First-principles data

InF3 (indium(III) fluoride) (R-3c) / r²SCAN+U / density 4.82 g/cm³ [measured: density 4.39 g/cm³ (hexagonal, 298 K)]
TiHgB (Cmcm) / DFT-PBE / volume 15 Å³ per atom
Co4CeB (P6/mmm), no spin / DFT-r2SCAN / calculated band gap 0.0 eV
Mn3Cd2CuO8 (P-1) / DFT-r2SCAN / formation energy -1.7 eV per atom
NaFePdF6 (R3) / r²SCAN+rVV10 / calculated band gap 2.1 eV
ZrCuTlS3 (Cmcm) / DFT-PBE / density 5.70 g/cm³ / energy above competing phases -22 meV/atom / cohesive energy 4.50 eV/atom
Rb4BaAs2 (Pnma) / r²SCAN+rVV10 / volume 42 Å³ per atom
Fe2GeS4 (iron germanium sulfide) (I-42m) / DFT-r2SCAN / lead of parallel spins over the best other order -98 meV per magnetic atom
CoCuBi4O8 (P-1) / r²SCAN+U / formation energy -1.2 eV per atom
TaSnNa2N3 (P6_3mc) / DFT-r2SCAN / net magnetic moment 0.0 μB per atom
Pt2Lu2La (P3m1) / DFT-PBEsol / net magnetic moment 0.0 μB per atom
LiZnPS4 (I41) / DFT-r2SCAN / net magnetic moment 0.0 μB per atom